First-principles data

According to r2SCAN+rVV10, a free-standing (010) film of 2 cation layers cut from antipolar orthorhombic (Pbca) ZrO2 (indexed on a 10.1 × 5.3 × 5.1 Å cell, bare) (remark: not checked against measurements; the film left that phase as it relaxed, and what it became depends on the search) has a spacing between cation layers 1 and 2 (counted from the surface, mean of both faces) of 2.331 Å. At the r2SCAN-D4//ωB97X-D3(BJ) level, the gas-phase dissociative ionization e⁻ + TiCl4(SMe2) → TiCl4 + Me2S⁺ + 2 e⁻ (remark: not checked against measurements) shows a thermochemical threshold energy at 0 K of 8.90 eV. At the r2SCAN with HSE06 band edges level, an Ag interstitial defect in monoclinic hafnium oxide (remark: a lower state may be missing; the carriers may be the host's own; such peaks were too low in GaN) shows an emission peak if radiative (electron capture at charge +2) of 2.75 eV. At the RPBE ΔSCF on r2SCAN+rVV10 geometries level, a Si atom (bonded to H and 3 N) of intact adsorbed SiH(NMe2)3 on Ru(0001), with a quarter layer of O in hcp hollows (2×2) (coverage 0.99 per nm²) (remark: not checked against measurements; at best metastable, as a reacted form is lower) shows a core-level Si 2p3/2 binding-energy shift (relative to Si bonded to H and 3 N in gaseous SiH(NMe2)3, after adding the adsorbate-free surface's work function) of 0.30 eV. According to r2SCAN+rVV10, an isolated slab with 6 metal-atom layers built from bulk P42/nmc Hf0.5Zr0.5O2 in the (001) orientation (indexed on a 3.6 × 3.6 × 5.2 Å cell, Hf and Zr in alternate planes, at +3% biaxial strain, bare, held to its symmetry) (remark: not checked against measurements; keeps its phase only while its symmetry is held) has a surface energy (mean of both faces, relative to the equally strained crystal) of 1.68 J/m², an energy relative to the bulk monoclinic (P21/c) phase without strain of 676.9 meV per cation, an energy above the lowest structure found for this film of 112 meV per cation and a magnitude of the difference between its faces' vacuum levels of 0.00 eV. According to r²SCAN, molecular N2 at an interstitial site in a-In-Zn-O (In:Zn atomic ratio 1:1) (at a site beside a void where it rests at charge 0 as an N2 molecule, with N bonded to no metal, and N bonded to Zn at 2.49 Å, Fermi level at the conduction band minimum, against N2 gas) (remark: a learned potential made the glass; not checked against measurements; without dispersion; one site in one model) has a formation energy (charge 0) of 0.75 eV. At the r2SCAN-D4/SMD//B3LYP-D4 level, the aqueous cleavage of the Si-N bond of Si(OH)2-NH in the ring Si(OH)2NH(SiH2NH)3 (a cluster model of silicon nitride) by F⁻ (3 further explicit waters, etchant at 1 mol/L, associative path) (remark: this method missed its lab check) shows a Gibbs energy of the reactant complex relative to the separated reactants (25 °C) of 10.6 kJ/mol, a Gibbs energy of the first transition state relative to the separated reactants (Si-F forms, 25 °C) of 29.9 kJ/mol, a Gibbs energy of the first intermediate relative to the separated reactants (adduct, 25 °C) of 22.5 kJ/mol, a Gibbs energy of the second transition state relative to the separated reactants (H transfer, 25 °C) of 60.8 kJ/mol, a Gibbs energy of the second intermediate relative to the separated reactants (adduct, 25 °C) of 60.3 kJ/mol and a Gibbs energy of the third intermediate relative to the separated reactants (adduct, 25 °C) of 59.6 kJ/mol. According to RPBE-D3//r2SCAN+rVV10, Br2 adsorbed on silicon (100)-(2×1) with one OH and one H on every dimer, the OH groups lined up on the same side of the row (coverage 0.85 per nm², reacted: split into 2 × Br (on Si), 1 Br-Br bond opened) (remark: not checked against measurements; other products may be lower) has a reactive adsorption energy from the gas (negative if exothermic) of -2.57 eV. According to detailed balance with unit sticking on r2SCAN+rVV10//rev-vdW-DF2, Ni(tmeda)Cl2 adsorbed on Ni/Si-terminated NiSi(111) (tmeda: tetramethylethylenediamine) (remark: the same calculation in rev-vdW-DF2 missed its lab check on binding energies; may be bound too weakly, as this method favours another spin) has a log10 of the desorption rate constant in s⁻¹ (200 °C) of -5.5, a log10 of the desorption rate constant in s⁻¹ (300 °C) of -1.7 and a log10 of the desorption rate constant in s⁻¹ (400 °C) of 1.0. According to harmonic transition-state theory on optB88-vdW//rev-vdW-DF2, the reaction CH3CCH2* → CH2CCH2* + H* on Si-terminated NiSi2(111) (remark: the same calculation in rev-vdW-DF2 missed its lab check on barriers) has a log10 of the forward rate constant in s⁻¹ (200 °C) of 2.4, a log10 of the forward rate constant in s⁻¹ (300 °C) of 4.0, a log10 of the forward rate constant in s⁻¹ (400 °C) of 5.1 and a log10 of the backward rate constant in s⁻¹ (300 °C, per site at unit coverages) of 5.3. According to r2SCAN+rVV10 on r2SCAN geometries, an extra Al atom in borosilicate glass with four B to 15 Si (charge 0, mean over cells) (remark: not checked against measurements; the glass is a bond-switching model; a lower path may be missing) has a barrier to migrate 10 Å from its lowest site of 2.21 eV. According to transition-state theory on ωB97M-V//PBE0-D3(BJ), the gas-phase reaction B(OtBu)3 + HF → BF(OtBu)2 + tBuOH (remark: not checked against measurements; the barrier from the reactants' complex may be much higher) has a log10 of the rate per molecule in s⁻¹ under 100 Pa of the co-reactant (200 °C) of -4.3, a log10 of the rate per molecule in s⁻¹ under 100 Pa of the co-reactant (300 °C) of -3.1 and a log10 of the rate per molecule in s⁻¹ under 100 Pa of the co-reactant (400 °C) of -2.2. According to scalar-relativistic Hartree-Fock, an isolated Na⁰–Zr⁰ atom pair (lowest electronic state found, classical scattering by the repulsive part of the potential, by centre-of-mass energy) (remark: not checked against measurements) has a momentum-transfer cross section (at 100 eV) of 3.52 Å², a momentum-transfer cross section (at 300 eV) of 1.91 Å², a momentum-transfer cross section (at 1000 eV) of 0.949 Å² and a momentum-transfer cross section (at 3000 eV) of 0.436 Å². According to r2SCAN-D4//rev-vdW-DF2, gaseous Cu2(C10H21N2)2 in the saturated vapor over solid Cu2(C10H21N2)2 (C10H21N2 has SMILES CCC(C)N=C(C)[N-]C(C)CC) (molecular crystal, space group C2/c, 2 formula units per primitive cell, an ordered model of a disordered crystal) (remark: the same calculation in rev-vdW-DF2 missed its lab check on differences between like compounds; melting and decomposition are ignored; this method overstates metal-organics' vapor pressures, on average over tenfold; the crystal's structure is less sure, from a coarse mesh; a very soft mode may overstate the entropy and pressure) has a mole fraction (at the temperature where the vapor pressure is 1 Torr) of 1. According to HSE06, O vacancy with added H near the amorphous Al2O3/amorphous InGaZnO4 interface (2.0 Å into the amorphous Al2O3 from interface 2) (remark: one site in one model; one charge is only metastable; the passivant doesn't stay bonded at the defect; a nearby site is lower; a lower state of another sort isn't counted; includes a wider rearrangement of the stack; this method missed its lab check) has a transition level above valence band of amorphous InGaZnO4 (+3/+2) of 4.20 eV and a transition level above valence band of amorphous InGaZnO4 (+3/+1) of 3.02 eV. At the ωB97M-V/SMD//B3LYP-D4 level, the rupture of the Si–H bond in Si(OH)2F-H on reaction with F⁻ in aqueous medium (3 further explicit waters, etchant at 1 mol/L, associative path) (remark: this method missed its lab check) shows a Gibbs energy of the reactant complex relative to the separated reactants (25 °C) of 11.1 kJ/mol, a Gibbs energy of the first transition state relative to the separated reactants (Si-F forms, 25 °C) of 16.3 kJ/mol, a Gibbs energy of the first intermediate relative to the separated reactants (adduct, 25 °C) of -0.5 kJ/mol, a Gibbs energy of the second transition state relative to the separated reactants (Si-H breaks, 25 °C) of 75.2 kJ/mol, a Gibbs energy of the second intermediate relative to the separated reactants (with the bond broken and a new group on the center, 25 °C) of 61.8 kJ/mol and a Gibbs energy of the third transition state relative to the separated reactants (2 H transfers, 25 °C) of 64.1 kJ/mol. At the PBE0-D3(BJ)//ωB97X-D3(BJ) level, gaseous Sn(NMe2)2 (name: bis(dimethylamido)tin) (remark: not checked against measurements) shows a vertical ionization energy of 7.20 eV, an adiabatic ionization energy of 6.96 eV, a vertical electron affinity of 0.14 eV, an adiabatic electron affinity of 0.50 eV and an anion vertical detachment energy of 0.76 eV. According to PBE0-D3(BJ), gaseous TaEtF4 has a dipole moment of 1.98 D, a HOMO energy of -8.85 eV, a theoretical HOMO-LUMO gap of 6.67 eV, a zero-point energy of 192.2 kJ/mol, a standard entropy at 298 K of 413 J/(mol K) and a harmonic wavenumber of the strongest infrared band of 650 cm-1. At the dielectric-dependent r2SCAN hybrid on r2SCAN geometries level, B dopant on the In sublattice at the P-core Lomer dislocation (pure edge) in indium phosphide (F-43m, cubic) (Burgers vector 1/2⟨110⟩, line along ⟨110⟩, glide plane (001), core structure: 5/7 ring, one defect per 16.7 Å of line) (remark: the same calculation in r2SCAN missed its lab check in Si; the crystal between the cell's cores is strongly sheared) shows a binding energy to the dislocation (positive if they attract, charge 0) of 1.52 eV. At the DD-RSH-CAM level, a Cu interstitial defect in w-indium nitride (remark: a lower state may be missing; a charge may not be stable; this method missed its lab check) shows a highest stable charge of 2 e. At the rev-vdW-DF2 level, the band of the O-H stretch of hydrogen-bonded OH bonded to two Al (the lower in wavenumber of 2 such; one mode per cell) at the reacting site after the step O-H* + Hf(OMe)4 → O-Hf(OMe)3* + MeOH on hydroxylated α-Al2O3(0001) surface with 15.3 bridging OH groups per nm² (1.4 nm² cell) (remark: such values missed their lab check in r2SCAN+rVV10; the product may have lower forms) shows a harmonic wavenumber of 3147 cm-1. At the rev-vdW-DF2 level, SiCl2/(2×2)-O/Ir(111) with a quarter monolayer of fcc-site O (coverage 0.98 per nm², intact) (remark: not checked against measurements; a bond of the surface opens) shows an adsorption energy (negative if bound) of -3.83 eV. At the rev-vdW-DF2 level, atomic H on the Al-terminated Al3Ta(110) surface (the most weakly bound atom of an adsorbed layer of 10.0 H atoms/nm² (7 per cell), with the others left on the surface, most stable site) shows a height of H above the clean surface's top atoms of 1.25 Å, a distance from H to the nearest Al of 1.80 Å, a distance from H to the nearest other H of the layer of 2.79 Å and a Bader charge of H of -0.81 e. According to HSE06, interstitial H near the interface of monoclinic HfO2(001) on amorphous SiO2 (1.5 Å into the amorphous SiO2 from interface 1, bonded to 1 O at charge +1, bonded to 1 Hf + 1 Si at charge -1) (remark: one site in one model) has a net spin moment (charge state +1) of 0.00 μB, a length of the H atom's shortest bond, to O (charge state +1) of 0.962 Å and an intrinsic atomic orbital (IAO) charge of the H atom (charge state +1) of 0.42 e.